{"formula": "CrTaO2S2", "sg": "Cmmm", "xc": "MACE-MPA-0 (machine-learned potential)", "atomic volume [Å^3/atom]": 15.4}